Simulation summary

Calculations on tetragonal TiCrSi [P4/nmm] with r2SCAN + SOC yield a MCA constant of 0.047 MJ/m³ and a magnetocrystalline anisotropy energy of 0.013 meV per magnetic atom.
With r2SCAN + SOC, we obtain for orthorhombic ScFeRh<sub>2</sub>Sb<sub>2</sub> [Pmn2<sub>1</sub>] a MCA constant of 0.43 MJ/m³, a magnetocrystalline anisotropy energy of 0.31 meV per magnetic atom, an anisotropy field B<sub>a</sub> of 3.6 T, a hardness parameter κ of 2.41 and an upper limit of the energy product of 19 kJ/m³.
With r2SCAN with HSE06 band edges, we obtain for a substitutional cerium impurity at the indium site (Ce<sub>In</sub>) in CuAu-ordered InGaP<sub>2</sub> [P-4m2] (remark: further charges may be stable) a (0/+1) defect level above the top of the valence band of 0.27 eV and a (0/+1) defect level below the bottom of the conduction band of 1.48 eV.
Calculations on monoclinic Rb<sub>2</sub>CeScSe<sub>4</sub> [P2/m] with r2SCAN+rVV10 shifted to the HSE06 gap yield a calculated energy difference ΔE (absorption onset minus band gap) of 0.19 eV, a direct absorption edge (α = 10 μm⁻¹) of 4.71 eV, a direct optical absorption coefficient α at λ = 589 nm of 0.00 per μm and a theoretical maximum power conversion efficiency of a 0.5 μm thick solar cell from direct absorption of 6.9 %.
Calculations on Os-189 Mossbauer data on tetragonal PaOsPO [P4/nmm] with r²SCAN yield a signed quadrupole coupling constant (QCC) of Os of 1.97 mm/s, a zz component of the Os electric-field-gradient tensor in its principal axis system of 2.77 ×10²¹ V/m² and a (V<sub>xx</sub> − V<sub>yy</sub>)/V<sub>zz</sub> at the Os site of 0.00.
Calculations on ZnInGaTeSe3 [P1] with r2SCAN+rVV10 yield a Zn root mean square displacement (1D RMSD) at 0 K of 0.050 Å, an In root mean square displacement (1D RMSD) at 0 K of 0.042 Å, a Ga root mean square displacement (1D RMSD) at 0 K of 0.045 Å, a Te root mean square displacement (1D RMSD) at 0 K of 0.040 Å and a Se root mean square displacement (1D RMSD) at 0 K of 0.045 Å.
With r²SCAN, we obtain for tetragonal BaFeCm<sub>2</sub>S<sub>5</sub> [I4cm] a formation enthalpy of -1.9 eV per atom.
Calculations on rhombohedral ScInS<sub>2</sub> [R-3m] with r2SCAN + SOC (remark: The undoped crystal's own electrons and holes change the coefficient by 10 μV/K or more up to 10¹⁸ per cm³ at 600 K and up to 10¹⁹ at 900 K, and the second set's often at heavier doping and lower temperature too. Those values hang on the gap, and on giving electrons and holes the same relaxation time. r2SCAN usually makes a gap too narrow. HSE06 gives these bands a gap of 0.82 eV) yield a thermoelectric power of the undoped crystal parallel to the a axis at 300 K of 15 μV K⁻¹.
Calculations on monoclinic Np<sub>2</sub>VCl<sub>8</sub> [C2/m] with r2SCAN+U+rVV10 shifted to the HSE06 gap yield a direct absorption edge (α = 10 μm⁻¹) of 3.96 eV.
Calculations on Nb on Zr's site in orthorhombic CaZrO3 [Pnma] (in the growth that favours it most) with r2SCAN with HSE06 band edges (remark: further charges may be stable) yield a ΔH<sub>f</sub> (E<sub>F</sub> = E<sub>VBM</sub> + E<sub>g</sub>/2) of -1.15 eV.
Calculations on wurtzite GeSi with r2SCAN + SOC (remark: The undoped crystal's own electrons and holes change the coefficient by 10 μV/K or more up to 10¹⁸ per cm³ at 600 K and up to 10¹⁹ at 900 K, and the second set's often at heavier doping and lower temperature too. Those values, of which some even have their sign reversed, hang on the gap, and on giving electrons and holes the same relaxation time. r2SCAN usually makes a gap too narrow. HSE06 gives these bands a gap of 0.91 eV) yield an intrinsic S at 300 K of -246 μV K⁻¹.
With r2SCAN + SOC, we obtain for valence-band holes in orthorhombic ScSnSe<sub>3</sub> [Cmc2<sub>1</sub>] (remark: The undoped crystal's own electrons and holes change the coefficient by 10 μV/K or more up to 10²¹ per cm³ at 300 K, up to 10²¹ at 600 K and up to 10²¹ at 900 K, and the second set's often at heavier doping and lower temperature too. Those values, of which some even have their sign reversed, hang on the overlap, and on giving electrons and holes the same relaxation time. r2SCAN can close a real gap. HSE06 gives these bands no gap) a 900 K Seebeck coefficient when doped to 1e+21 carriers per cubic centimeter of -4 μV K⁻¹.
With r²SCAN, we obtain for rhombohedral Ba<sub>2</sub>Au<sub>6</sub>ZnAl [R-3m] a zz component of the Au electric-field-gradient tensor in its principal axis system of -21.4 ×10²¹ V/m² and a (V<sub>xx</sub> − V<sub>yy</sub>)/V<sub>zz</sub> at the Au site of 0.33.
With r2SCAN + SOC, we obtain for tetragonal MoCrB<sub>2</sub> [I-4m2] a MCA constant of 0.0072 MJ/m³ and a magnetocrystalline anisotropy energy of 0.0017 meV per magnetic atom.
With HSE, we obtain for CdSnP<sub>2</sub>(101) on AgGaSe<sub>2</sub>(101) (remark: this method missed its lab check) a ΔE<sub>v</sub> (film relative to the substrate) of 0.15 eV and a ΔE<sub>c</sub> (film relative to the substrate) of -0.05 eV.
Calculations on tetragonal Sc<sub>2</sub>CrRh<sub>9</sub> [P4/mmm] with r2SCAN + SOC yield a Cr orbital magnetic moment (spin quantization axis along c) of 0.009 μ_B and a m<sub>L</sub>(Cr) with spins along the a direction of 0.008 μ_B.